First-principles data

## MgTiRhTl (space group #216)
DFT-PBEsol results
remark: without LO-TO splitting
highest-frequency Γ mode without LO–TO splitting: 298 cm^-1

## PbB2HfSe6 (space group #148)
DD-RSH-CAM results
computed Eg (direct): 1.976 eV

## open-framework Si (Si24) (space group Cmcm), +1.6% uniaxial strain along [010]
DFT-r2SCAN results
lowest optical phonon frequency at Γ (imaginary shown as negative): 59.94 cm^-1

## Mg6IrRh2Cu3 (space group #12), under 12 GPa pressure
DFT-HSE06 results
density of states within about 0.4 eV of the Fermi energy: 0.250 states/eV per atom

## CaCrMnP2 (space group #119), (100) biaxial strain, ε = -3%
BLYP results
magnetic moment per atom: 0.58 Bohr magnetons per atom

## CdI2-type SiS2 (space group #164)
DD-RSH-CAM results
computed energy band gap: 2.42 eV

## CuAgGeS2Te (space group P1)
DFT (LDA) results
mean atomic volume: 21.7 Å^3/atom

## CsGaPH (space group #156)
DFT-PBEsol results
ΔHf: -0.37 eV per atom

## Sb2Se2Te (space group #166)
rev-vdW-DF2 results
remark: without LO-TO splitting
highest-frequency Γ mode without LO–TO splitting: 187 cm^-1

## In2Te5 (space group #87)
DFT-PBEsol results
Debye temperature from elastic constants: 160.1 K

## MAX-phase Zr2InN, +1.5% biaxial (0001) strain at constant perpendicular cell length
DFT-HSE06 results
computed energy band gap: 0.00 eV

## Cd2GaAl2 (space group P2/m)
DFT-HSE06 results
computed energy band gap: 0.00 eV